First-principles data

crystal & symmetry & functional & result \\
\hline
AgLa3O5 & P21/m & DFT (r2SCAN) & crystallographic density D_x 6.25 g/cm^3; energy above the convex hull of competing phases 42 meV per atom; E_coh 6.27 eV atom⁻¹ \\
CuLa3O5 & R3m & DFT (r2SCAN) & crystallographic density D_x 5.95 g/cm^3; energy above the convex hull of competing phases 47 meV per atom; E_coh 6.44 eV atom⁻¹ \\
GeSi2Te5 & C2/m & r2SCAN+rVV10 & crystallographic density D_x 4.68 g/cm^3; energy above the convex hull of competing phases 54 meV per atom; E_coh 3.30 eV atom⁻¹ \\
rubidium ferrite & P42/ncm & r2SCAN+U & crystallographic density D_x 3.89 g/cm^3; energy above the convex hull of competing phases 96 meV per atom \\